Relaxed structures from a DFT study of atomic H adsorbed on Ru(10-15) precovered with 1.8 dmbd per nm²

They can include metastable forms and reference structures, such as a clean host or a free molecule. Learned potentials proposed many of the starting structures, and made any amorphous part.

A slab (C18H31Ru100), relaxed in rev-vdW-DF2 with the first 50 atoms held:
149
Lattice="14.2115 0 0 -6.4626 11.9131 0 0 0 25" pbc="T T F"
Ru 7.378 0.919 6
Ru 6.086 3.301 6
Ru 4.793 5.684 6
Ru 3.501 8.067 6
Ru 2.208 10.449 6
Ru 0.273 0.148 6.134
Ru -1.02 2.53 6.134
Ru -2.312 4.913 6.134
Ru -3.605 7.296 6.134
Ru -4.897 9.678 6.134
Ru 4.793 1.058 6.803
Ru 3.501 3.441 6.803
Ru 2.208 5.824 6.803
Ru 0.916 8.206 6.803
Ru -0.377 10.589 6.803
Ru 11.899 0.287 6.937
Ru 10.607 2.67 6.937
Ru 9.314 5.053 6.937
Ru 8.022 7.435 6.937
Ru 6.729 9.818 6.937
Ru 2.208 1.198 7.607
Ru 0.916 3.581 7.607
Ru -0.377 5.963 7.607
Ru -1.669 8.346 7.607
Ru -2.962 10.729 7.607
Ru 9.314 0.427 7.741
Ru 8.022 2.81 7.741
Ru 6.729 5.192 7.741
Ru 5.437 7.575 7.741
Ru 4.144 9.957 7.741
Ru -0.377 1.338 8.411
Ru -1.669 3.72 8.411
Ru -2.962 6.103 8.411
Ru -4.254 8.485 8.411
Ru -5.547 10.868 8.411
Ru 6.729 0.567 8.544
Ru 5.437 2.949 8.544
Ru 4.144 5.332 8.544
Ru 2.852 7.714 8.544
Ru 1.559 10.097 8.544
Ru 11.25 1.477 9.214
Ru 9.957 3.86 9.214
Ru 8.665 6.242 9.214
Ru 7.372 8.625 9.214
Ru 6.08 11.008 9.214
Ru 4.144 0.706 9.348
Ru 2.852 3.089 9.348
Ru 1.559 5.471 9.348
Ru 0.267 7.854 9.348
Ru -1.026 10.237 9.348
Ru 8.669 1.623 10.023
Ru 7.379 3.999 10.018
Ru 6.088 6.387 10.01
Ru 4.792 8.768 10.017
Ru 3.507 11.146 10.016
Ru 1.562 0.845 10.124
Ru 0.273 3.225 10.109
Ru -1.009 5.618 10.123
Ru -2.309 7.997 10.123
Ru -3.608 10.373 10.122
Ru 6.081 1.749 10.775
Ru 4.786 4.137 10.791
Ru 3.495 6.52 10.789
Ru 2.204 8.909 10.788
Ru 0.915 11.287 10.763
Ru 13.169 0.987 10.933
Ru 11.877 3.374 10.944
Ru 9.304 8.123 10.933
Ru 10.584 5.747 10.95
Ru 8.001 10.506 10.961
Ru 3.458 1.887 11.617
Ru 0.902 6.656 11.647
Ru -0.402 9.051 11.649
Ru -1.699 11.413 11.624
Ru 10.576 1.113 11.706
Ru 9.287 3.495 11.727
Ru 2.193 4.262 11.652
Ru 7.986 5.876 11.721
Ru 6.717 8.258 11.713
Ru 5.421 10.652 11.723
Ru 0.882 2.01 12.331
Ru -0.377 4.416 12.312
Ru -1.675 6.767 12.329
Ru -2.985 9.181 12.324
Ru -4.298 11.566 12.334
Ru 7.976 1.236 12.465
Ru 6.697 3.631 12.459
Ru 5.383 5.994 12.473
Ru 4.114 8.393 12.47
Ru 2.804 10.752 12.472
Ru 11.36 4.595 13.113
Ru 10.033 6.946 13.14
Ru 12.567 2.216 13.152
Ru 8.723 9.317 13.165
Ru 7.442 11.771 13.151
Ru 5.434 1.406 13.284
Ru 4.172 3.832 13.264
Ru 2.926 6.154 13.26
Ru 1.597 8.602 13.257
Ru 0.285 10.933 13.285
H 2.427 7.471 14.39
H 10.323 0.994 14.797
H 6.657 7.156 14.934
H 4.535 11.282 14.947
C 11.713 3.267 15.025
C 4.711 2.392 15.142
H 7.874 5.386 15.05
H -2.82 11.788 15.114
C 12.497 0.913 15.155
C 9.416 6.904 15.24
C -3.37 6.991 15.175
C 8.6 8.115 15.21
C 5.823 0.138 15.326
C 11.081 0.4 15.326
C 5.916 1.594 15.345
H 8.084 1.851 15.283
C 12.794 2.324 15.267
H 10.692 2.948 15.255
H -2.849 7.937 15.335
H 6.568 8.883 15.279
C -5.02 9.414 15.274
C 7.074 11.832 15.257
H 3.737 1.977 15.418
H 0.76 2.276 15.428
H 4.821 3.457 15.441
H -2.259 4.277 15.397
H -1.9 10.304 15.39
C 0.542 11.213 15.403
H 7.158 3.344 15.5
H 0.042 3.889 15.539
H -2.793 6.132 15.52
C 7.125 7.967 15.512
H -3.948 9.497 15.453
H 9.451 4.767 15.564
H 6.73 10.853 15.604
H 1.501 11.675 15.648
H 0.278 0.226 15.705
C 8.759 5.613 15.663
C -1.957 11.37 15.652
C 7.191 2.279 15.767
C -0.106 2.834 15.814
H 8.616 10.199 15.756
H 0.405 10.238 15.887
H 10.833 0.394 16.405
H 6.985 7.742 16.587
H 8.438 5.675 16.72
H -2.15 11.452 16.738
H 7.324 2.197 16.863
H -0.102 2.759 16.918

A slab (C18H31Ru100), relaxed in rev-vdW-DF2 with the first 50 atoms held:
149
Lattice="14.2115 0 0 -6.4626 11.9131 0 0 0 25" pbc="T T F"
Ru 7.378 0.919 6
Ru 6.086 3.301 6
Ru 4.793 5.684 6
Ru 3.501 8.067 6
Ru 2.208 10.449 6
Ru 0.273 0.148 6.134
Ru -1.02 2.53 6.134
Ru -2.312 4.913 6.134
Ru -3.605 7.296 6.134
Ru -4.897 9.678 6.134
Ru 4.793 1.058 6.803
Ru 3.501 3.441 6.803
Ru 2.208 5.824 6.803
Ru 0.916 8.206 6.803
Ru -0.377 10.589 6.803
Ru 11.899 0.287 6.937
Ru 10.607 2.67 6.937
Ru 9.314 5.053 6.937
Ru 8.022 7.435 6.937
Ru 6.729 9.818 6.937
Ru 2.208 1.198 7.607
Ru 0.916 3.581 7.607
Ru -0.377 5.963 7.607
Ru -1.669 8.346 7.607
Ru -2.962 10.729 7.607
Ru 9.314 0.427 7.741
Ru 8.022 2.81 7.741
Ru 6.729 5.192 7.741
Ru 5.437 7.575 7.741
Ru 4.144 9.957 7.741
Ru -0.377 1.338 8.411
Ru -1.669 3.72 8.411
Ru -2.962 6.103 8.411
Ru -4.254 8.485 8.411
Ru -5.547 10.868 8.411
Ru 6.729 0.567 8.544
Ru 5.437 2.949 8.544
Ru 4.144 5.332 8.544
Ru 2.852 7.714 8.544
Ru 1.559 10.097 8.544
Ru 11.25 1.477 9.214
Ru 9.957 3.86 9.214
Ru 8.665 6.242 9.214
Ru 7.372 8.625 9.214
Ru 6.08 11.008 9.214
Ru 4.144 0.706 9.348
Ru 2.852 3.089 9.348
Ru 1.559 5.471 9.348
Ru 0.267 7.854 9.348
Ru -1.026 10.237 9.348
Ru 8.669 1.623 10.022
Ru 7.379 4 10.018
Ru 6.088 6.387 10.009
Ru 4.794 8.769 10.012
Ru 3.506 11.147 10.015
Ru 1.562 0.844 10.124
Ru 0.271 3.226 10.108
Ru -1.01 5.617 10.125
Ru -2.309 7.995 10.122
Ru -3.608 10.373 10.122
Ru 6.08 1.749 10.775
Ru 4.786 4.136 10.792
Ru 3.499 6.521 10.797
Ru 2.208 8.911 10.795
Ru 0.914 11.286 10.765
Ru 13.169 0.987 10.933
Ru 11.877 3.374 10.944
Ru 9.304 8.122 10.932
Ru 10.584 5.748 10.951
Ru 8.002 10.506 10.96
Ru 3.457 1.888 11.617
Ru -0.408 9.053 11.65
Ru -1.7 11.413 11.625
Ru 10.576 1.113 11.705
Ru 9.286 3.494 11.727
Ru 2.192 4.259 11.651
Ru 7.986 5.876 11.721
Ru 0.898 6.653 11.652
Ru 6.718 8.259 11.712
Ru 5.421 10.653 11.721
Ru 0.881 2.011 12.329
Ru -0.378 4.416 12.314
Ru -1.675 6.766 12.33
Ru -2.985 9.181 12.322
Ru -4.298 11.565 12.334
Ru 7.975 1.236 12.464
Ru 6.696 3.631 12.46
Ru 5.392 5.986 12.473
Ru 4.119 8.396 12.483
Ru 2.803 10.766 12.47
Ru 11.359 4.593 13.114
Ru 10.033 6.947 13.14
Ru 7.441 11.77 13.149
Ru 12.566 2.214 13.153
Ru 2.92 6.159 13.243
Ru 1.596 8.596 13.238
Ru 8.721 9.317 13.165
Ru 5.433 1.407 13.284
Ru 4.172 3.828 13.265
Ru 0.283 10.933 13.287
H 3.071 7.828 14.093
H 10.315 1.01 14.8
H 6.664 7.136 14.93
H 4.519 11.293 14.931
C 11.717 3.271 15.028
C 4.709 2.383 15.144
H 7.895 5.372 15.057
H -2.813 11.776 15.117
C 12.489 0.913 15.153
C 9.425 6.903 15.241
C -3.362 7.001 15.172
C 8.599 8.108 15.211
C 5.829 0.134 15.329
C 11.071 0.405 15.321
C 5.916 1.59 15.347
H 8.083 1.859 15.289
C 12.793 2.322 15.268
H 10.695 2.957 15.26
H -2.849 7.952 15.329
H 6.562 8.862 15.281
C -5.031 9.411 15.275
C 7.061 11.826 15.252
H 3.735 1.964 15.417
H 0.758 2.257 15.435
H 4.813 3.449 15.441
H -2.248 4.279 15.401
H -1.888 10.295 15.395
C 0.55 11.212 15.405
H 7.149 3.346 15.508
H 0.052 3.877 15.535
H -2.776 6.148 15.515
C 7.126 7.949 15.511
H -3.96 9.503 15.457
H 9.477 4.769 15.579
H 6.711 10.846 15.593
H 1.508 11.678 15.646
H 0.265 0.212 15.707
C 8.777 5.609 15.671
C -1.948 11.362 15.655
C 7.188 2.281 15.772
C -0.104 2.825 15.816
H 8.597 10.191 15.755
H 0.416 10.239 15.892
H 10.825 0.389 16.4
H 6.987 7.719 16.585
H 8.453 5.674 16.727
H -2.142 11.443 16.741
H 7.32 2.196 16.868
H -0.104 2.755 16.92

A slab (C18H31Ru100), relaxed in rev-vdW-DF2 with the first 50 atoms held:
149
Lattice="14.2115 0 0 -6.4626 11.9131 0 0 0 25" pbc="T T F"
Ru 7.378 0.919 6
Ru 6.086 3.301 6
Ru 4.793 5.684 6
Ru 3.501 8.067 6
Ru 2.208 10.449 6
Ru 0.273 0.148 6.134
Ru -1.02 2.53 6.134
Ru -2.312 4.913 6.134
Ru -3.605 7.296 6.134
Ru -4.897 9.678 6.134
Ru 4.793 1.058 6.803
Ru 3.501 3.441 6.803
Ru 2.208 5.824 6.803
Ru 0.916 8.206 6.803
Ru -0.377 10.589 6.803
Ru 11.899 0.287 6.937
Ru 10.607 2.67 6.937
Ru 9.314 5.053 6.937
Ru 8.022 7.435 6.937
Ru 6.729 9.818 6.937
Ru 2.208 1.198 7.607
Ru 0.916 3.581 7.607
Ru -0.377 5.963 7.607
Ru -1.669 8.346 7.607
Ru -2.962 10.729 7.607
Ru 9.314 0.427 7.741
Ru 8.022 2.81 7.741
Ru 6.729 5.192 7.741
Ru 5.437 7.575 7.741
Ru 4.144 9.957 7.741
Ru -0.377 1.338 8.411
Ru -1.669 3.72 8.411
Ru -2.962 6.103 8.411
Ru -4.254 8.485 8.411
Ru -5.547 10.868 8.411
Ru 6.729 0.567 8.544
Ru 5.437 2.949 8.544
Ru 4.144 5.332 8.544
Ru 2.852 7.714 8.544
Ru 1.559 10.097 8.544
Ru 11.25 1.477 9.214
Ru 9.957 3.86 9.214
Ru 8.665 6.242 9.214
Ru 7.372 8.625 9.214
Ru 6.08 11.008 9.214
Ru 4.144 0.706 9.348
Ru 2.852 3.089 9.348
Ru 1.559 5.471 9.348
Ru 0.267 7.854 9.348
Ru -1.026 10.237 9.348
Ru 8.667 1.62 10.017
Ru 7.381 4 10.022
Ru 6.089 6.391 10.016
Ru 4.792 8.77 10.017
Ru 3.505 11.148 10.009
Ru 1.565 0.848 10.126
Ru 0.277 3.228 10.115
Ru -1.008 5.616 10.123
Ru -2.313 7.995 10.118
Ru -3.611 10.375 10.12
Ru 6.074 1.761 10.775
Ru 4.793 4.141 10.761
Ru 3.498 6.518 10.788
Ru 2.203 8.906 10.789
Ru 0.907 11.284 10.79
Ru 13.172 0.989 10.932
Ru 11.877 3.374 10.943
Ru 10.584 5.748 10.948
Ru 9.301 8.122 10.935
Ru 8 10.508 10.962
Ru 3.473 1.886 11.625
Ru 0.905 6.648 11.647
Ru -0.401 9.037 11.649
Ru -1.7 11.4 11.617
Ru 10.576 1.11 11.704
Ru 9.284 3.493 11.725
Ru 2.202 4.256 11.652
Ru 7.987 5.876 11.723
Ru 6.713 8.255 11.721
Ru 5.428 10.655 11.717
Ru 0.881 2.016 12.332
Ru -0.388 4.412 12.319
Ru -1.672 6.771 12.325
Ru -2.984 9.184 12.319
Ru -4.29 11.562 12.332
Ru 7.986 1.251 12.457
Ru 6.682 3.63 12.464
Ru 5.374 6.01 12.474
Ru 4.111 8.399 12.471
Ru 2.792 10.769 12.471
Ru 12.551 2.212 13.15
Ru 11.344 4.595 13.107
Ru 10.043 6.952 13.14
Ru 8.732 9.323 13.165
Ru 7.447 11.781 13.157
Ru 5.445 1.387 13.287
Ru 4.163 3.796 13.292
Ru 2.922 6.171 13.259
Ru 1.587 8.615 13.257
Ru 0.332 10.919 13.265
H 2.406 7.471 14.391
H 10.307 0.803 14.773
H 4.64 11.152 14.942
C 11.52 3.188 14.968
H 6.705 7.278 15.018
C 5.945 0.178 15.117
H 10.507 2.8 15.107
H 7.878 5.48 15.093
H 3.294 0.578 15.152
C 12.475 0.897 15.159
C -3.331 7.014 15.166
C 8.67 8.202 15.227
C -4.915 9.488 15.249
C 11.104 0.274 15.314
C 5.927 1.619 15.345
H 2.502 2.142 15.335
C 4.648 2.314 15.334
C 12.65 2.328 15.276
H 7.298 3.314 15.313
C 9.455 6.967 15.253
H -2.783 7.949 15.302
H 6.653 9.01 15.331
C 7.126 11.9 15.275
H 8.077 1.728 15.439
C 4.554 3.763 15.408
H 11.654 4.207 15.373
H -3.833 9.553 15.386
H -1.382 11.491 15.417
H 0.449 11.611 15.401
H -2.766 6.147 15.511
H 0.587 2.441 15.583
H -0.243 4.002 15.616
H 9.44 4.837 15.626
C 7.201 8.09 15.57
H 0.314 0.373 15.694
C 3.372 1.554 15.652
H 5.452 4.329 15.67
C 8.768 5.699 15.703
H -5.455 10.303 15.723
H 6.86 10.912 15.662
C 7.199 2.314 15.758
C -0.334 2.943 15.9
H 3.654 4.153 15.9
H 10.841 0.257 16.389
H 3.308 1.392 16.745
H 7.081 7.89 16.652
H 8.444 5.791 16.757
H 7.236 2.423 16.858
H -0.397 2.879 17.003

A slab (C18H31Ru100), relaxed in rev-vdW-DF2 with the first 50 atoms held:
149
Lattice="14.2115 0 0 -6.4626 11.9131 0 0 0 25" pbc="T T F"
Ru 7.378 0.919 6
Ru 6.086 3.301 6
Ru 4.793 5.684 6
Ru 3.501 8.067 6
Ru 2.208 10.449 6
Ru 0.273 0.148 6.134
Ru -1.02 2.53 6.134
Ru -2.312 4.913 6.134
Ru -3.605 7.296 6.134
Ru -4.897 9.678 6.134
Ru 4.793 1.058 6.803
Ru 3.501 3.441 6.803
Ru 2.208 5.824 6.803
Ru 0.916 8.206 6.803
Ru -0.377 10.589 6.803
Ru 11.899 0.287 6.937
Ru 10.607 2.67 6.937
Ru 9.314 5.053 6.937
Ru 8.022 7.435 6.937
Ru 6.729 9.818 6.937
Ru 2.208 1.198 7.607
Ru 0.916 3.581 7.607
Ru -0.377 5.963 7.607
Ru -1.669 8.346 7.607
Ru -2.962 10.729 7.607
Ru 9.314 0.427 7.741
Ru 8.022 2.81 7.741
Ru 6.729 5.192 7.741
Ru 5.437 7.575 7.741
Ru 4.144 9.957 7.741
Ru -0.377 1.338 8.411
Ru -1.669 3.72 8.411
Ru -2.962 6.103 8.411
Ru -4.254 8.485 8.411
Ru -5.547 10.868 8.411
Ru 6.729 0.567 8.544
Ru 5.437 2.949 8.544
Ru 4.144 5.332 8.544
Ru 2.852 7.714 8.544
Ru 1.559 10.097 8.544
Ru 11.25 1.477 9.214
Ru 9.957 3.86 9.214
Ru 8.665 6.242 9.214
Ru 7.372 8.625 9.214
Ru 6.08 11.008 9.214
Ru 4.144 0.706 9.348
Ru 2.852 3.089 9.348
Ru 1.559 5.471 9.348
Ru 0.267 7.854 9.348
Ru -1.026 10.237 9.348
Ru 8.678 1.615 10.016
Ru 7.378 4.004 10.022
Ru 6.086 6.381 10.018
Ru 4.795 8.77 10.009
Ru 3.504 11.153 10.008
Ru 1.563 0.841 10.122
Ru 0.264 3.228 10.123
Ru -1.015 5.609 10.116
Ru -2.305 7.995 10.12
Ru -3.6 10.381 10.123
Ru 6.084 1.754 10.771
Ru 4.788 4.13 10.774
Ru 3.494 6.516 10.797
Ru 2.205 8.904 10.797
Ru 0.916 11.293 10.788
Ru 11.877 3.369 10.933
Ru 10.585 5.756 10.944
Ru 9.292 8.13 10.949
Ru 8.009 10.504 10.933
Ru 13.174 0.977 10.96
Ru 3.47 1.889 11.627
Ru 2.159 4.262 11.615
Ru -0.405 9.039 11.647
Ru 10.597 1.122 11.722
Ru 9.283 3.494 11.707
Ru 7.996 5.878 11.725
Ru 0.902 6.648 11.653
Ru 6.692 8.255 11.721
Ru 5.424 10.644 11.713
Ru -1.691 11.433 11.653
Ru 0.875 2.036 12.334
Ru -0.413 4.394 12.333
Ru -1.669 6.798 12.316
Ru -2.968 9.149 12.328
Ru -4.278 11.564 12.323
Ru 7.983 1.228 12.471
Ru 6.686 3.615 12.464
Ru 5.4 6.003 12.463
Ru 4.112 8.387 12.486
Ru 2.803 10.773 12.468
Ru 10.066 6.978 13.112
Ru 8.735 9.324 13.14
Ru 12.614 2.239 13.152
Ru 11.268 4.596 13.152
Ru 1.585 8.609 13.239
Ru 0.328 10.949 13.223
Ru 7.431 11.7 13.166
Ru 5.463 1.391 13.293
Ru 4.148 3.79 13.293
Ru 2.897 6.165 13.266
H 3.096 7.85 14.073
H 9.036 3.344 14.804
H 9.734 1.728 14.941
H 5.35 9.557 14.928
C 10.395 5.633 15.021
H 6.548 7.77 15.041
H 2.464 2.029 15.131
C 11.211 3.291 15.158
C 3.419 4.59 15.215
H 9.375 5.301 15.239
C 8.104 9.278 15.236
C -4.681 9.352 15.179
C 7.299 10.498 15.209
C 12.265 2.311 15.26
C 4.628 2.383 15.339
C 9.804 2.756 15.328
H 6.808 4.215 15.289
C 11.487 4.706 15.268
H -4.154 10.294 15.345
H 5.274 11.284 15.282
C -6.307 11.79 15.274
H 3.441 0.582 15.42
C 5.84 1.603 15.408
C 4.654 3.846 15.368
H 2.459 4.119 15.436
H -0.547 4.688 15.431
H -3.593 6.646 15.396
H 3.467 5.646 15.536
H -1.287 6.291 15.539
H -4.113 8.49 15.526
C 5.824 10.362 15.51
H -5.233 11.862 15.451
H 11.936 1.331 15.616
H 6.788 2.104 15.615
H 5.811 5.649 15.584
H 8.122 7.14 15.552
C 3.342 1.649 15.672
H -0.995 2.634 15.702
C 7.436 7.989 15.654
H 13.802 0.67 15.756
C 5.902 4.576 15.803
C -1.42 5.234 15.816
H 5.758 0.62 15.885
H 9.557 2.739 16.407
H 5.683 10.131 16.584
H 7.115 8.051 16.711
H 3.146 1.728 16.758
H 6.055 4.452 16.892
H -1.416 5.161 16.92
